Computed values

With vdW-DF3-opt2, we obtain for Al12Hf4Sc3Zr (space group P1, #1) (remark: doubtful: it includes the strain energy of another functional's geometry) an energy of mixing from HfZrAl3 and HfScAl3 in the C2 structure of 4.640 meV/atom.